Computed values

MACE-MPA-0 (machine-learned potential) gives the (101) surface plane of Nb4BSi (P4/mcc) (7.6 Å film) a γ_surf of 2.40 J/m2.
DSH gives the point defect Va_Te^× (next to 4 Hg) in MgCd3Hg2Te6 (P3m1) (36-atom cell) a computed max. energy gap near EF of 1.009 eV and a computed energy gap between occupied and unoccupied states of 1.009 eV.
PBEsol gives SrAu2SnSe4 (I222) a lattice parameter along the a axis of 6.800 Å, a b-axis length of 7.898 Å, a c of 8.056 Å, a density of 7.032 g/cm^3, a nearest-neighbor distance averaged over all atoms of 2.564 Å and a minimum interatomic distance of 2.459 Å.
LDA predicts that the (001) surface plane of alpha-Sr2CrO4 (18.8 Å film) (remark: doubtful: it includes the strain energy of another functional's geometry) has a γ_surf of 0.81 J/m2.